First-principles data

the reaction SiH4* + Cl* → SiH3* + HCl* on Si-terminated Mo3Si(110) precovered with 8.9 Cl per nm², 1.35 nm² cell
functional: optB88-vdW//rev-vdW-DF2
remark: not checked against measurements; the layer rearranges into a higher form than its reference, and a lower one may exist
ΔE of reaction with adsorbates at infinite separation: 0.52 eV

*RuO3 → *RuO2 + *O on the Al/Ru-terminated RuAl(110) facet
functional: RPBE//rev-vdW-DF2
remark: this method puts whole depositions too far uphill
ΔE of reaction with adsorbates at infinite separation: -0.35 eV